Computed values

formula & space group & functional & result \\
\hline
Ta3AsS3 & P63/m & DFT-r2SCAN & ⟨q$_{Bader}$⟩(Ta) 1.49 e; ⟨q$_{Bader}$⟩(As) -1.28 e; ⟨q$_{Bader}$⟩(S) -1.07 e \\
laurionite-type lead hydroxyiodide & - & r2SCAN + SOC & spin splitting of the valence band 0.00 meV; k-linear spin-splitting coefficient of the valence band 0.00 eV Å; magnitude of the conduction-band spin splitting 0.00 meV; CB spin-splitting coefficient α 0.00 eV Å \\
monoclinic BiAsN & Cm & r2SCAN+rVV10 & ΔE$_f$ 0.06 eV atom⁻¹ \\
tetragonal La$_2$YTe$_4$ & I$\bar{4}$2d & r2SCAN+rVV10 & (ρλ)_max (worst transport axis) 30.4 ×10⁻¹⁶ Ω m² \\
Ca3Cu3Ag & C2/m & DFT-r2SCAN & mean Ca Bader volume 15.8 Å^3; mean Cu Bader volume 27.6 Å^3; mean Ag Bader volume 26.7 Å^3 \\
triclinic BaNiCo$_2$F$_8$ & P$\bar{1}$ & r2SCAN+U & hole mass 6° off [110] 23 m₀ \\
Pt6Cu2In & P42/mnm & DFT-r2SCAN & DOS(E$_F$) (with SOC) 0.51 per eV per atom \\
V2IrGa & Immm & DFT-r2SCAN & reflectivity (450 nm) 55 %; reflectivity (550 nm) 55 %; reflectivity (633 nm) 56 %; reflectivity (650 nm) 57 % \\
cubic sodium tetraselenophosphate & I$\bar{4}$3m & r2SCAN + SOC & Δ$_{SO}$ 0.22 eV; spin splitting of the valence band 0.00 meV; magnitude of the conduction-band spin splitting 0.00 meV \\
Ba2Sr6MnTi7O24 & Cmm2 & r2SCAN+U & E_above_hull 14 meV/atom; ρ$_{calc}$ 5.42 g/cm3 \\
LiIn2CrF6 & Fm-3m & r2SCAN+U & Cr magnetic moment 2.42 μ_B \\
triclinic CrPa$_4$O$_{10}$ & P$\bar{1}$ & DFT-r2SCAN & absolute value of the spin moment μ$_S$ at the Cr site (SOC included) 3.25 μ_B; absolute value of the spin moment μ$_S$ at the Pa site (SOC included) 0.23 μ_B; net spin moment with SOC 2.68 μB per formula unit \\
orthorhombic TlLa$_2$AgS$_4$ & Cmcm & r2SCAN+rVV10 & principal component of the electric field gradient at the thallium site 7.60 ×10²¹ V/m²; asymmetry parameter of the electric field gradient at Tl 0.00; principal component of the electric field gradient at the silver site -1.54 ×10²¹ V/m²; asymmetry parameter of the electric field gradient at Ag 0.34; principal component of the electric field gradient at the lanthanum site 3.06 ×10²¹ V/m²; asymmetry parameter of the electric field gradient at La 0.55 \\
C15H11I2MnN3 & C2/c & r2SCAN+rVV10 & first-neighbor distance r(C–H) 1.08 angstrom; first-neighbor distance r(C–N) 1.33 angstrom; first-neighbor distance r(Mn–N) 2.18 angstrom; first-neighbor distance r(Mn–I) 2.70 angstrom \\
hexagonal SrPt$_2$Cu$_3$ & P6/mmm & DFT-r2SCAN & plasma energy ħω_p 5.24 eV; rms electron group velocity at E$_F$ 7.60 ×10⁵ m/s; ρ·λ 14.1 ×10⁻¹⁶ Ω m²; ω$_p$,min 4.85 eV; largest principal plasma frequency 5.94 eV; ρλ product along the best axis 11.4 ×10⁻¹⁶ Ω m² \\
BaYb2Mo4O16 & C2/c & DFT-r2SCAN & Ba 5p electron count per atom (filled states) 5.9; occupied Ba 5p band center relative to the valence band maximum -9.83 eV; Yb 5d electron count per atom (filled states) 1.1; occupied Yb 5d band center relative to the valence band maximum -3.30 eV; Yb 4f electron count per atom (filled states) 13; occupied Yb 4f band center relative to the valence band maximum -1.46 eV \\
SrCuMg(PO4)2 & P-1 & r2SCAN+U & magnetic moment per atom 0.00 Bohr magnetons per atom \\
orthorhombic LaCo$_2$Al$_5$ & Immm & DFT-r2SCAN & bulk elastic modulus 97 GPa \\
monoclinic Sn$_2$WF$_8$ & C2/m & r2SCAN+U+rVV10 & magnetic moment per atom 0.18 Bohr magnetons per atom \\
Ti3CrPt12 & P4/mmm & DFT-r2SCAN & shear modulus 110 GPa; Young's modulus of elasticity 288 GPa; Poisson coefficient 0.31; ρ$_{calc}$ 17.5 g/cm3; K 249 GPa; universal anisotropic index 0.33 \\
monoclinic Ba$_6$Te$_2$Se$_3$S & C2/m & r2SCAN+rVV10 & computed minimum direct band gap with spin-orbit coupling 1.91 eV \\
MgGa6Sn & P4/mmm & DFT-r2SCAN & mean ε2 over 800–2500 nm (interband only, no Drude term) 101 \\
monoclinic Na$_2$Sc$_2$PaSe$_6$ & C2/m & r2SCAN+rVV10 & ⟨q$_{Bader}$⟩(Na) 0.86 e; ⟨q$_{Bader}$⟩(Sc) 1.81 e; ⟨q$_{Bader}$⟩(Pa) 2.10 e; ⟨q$_{Bader}$⟩(Se) -1.24 e \\
hexagonal Nb$_3$B$_2$As & P6$_3$/mmc & DFT-r2SCAN & absolute value of eQV_zz/h at the arsenic nucleus 36.1 MHz; maximum arsenic nuclear quadrupole resonance (NQR) frequency 18.1 MHz \\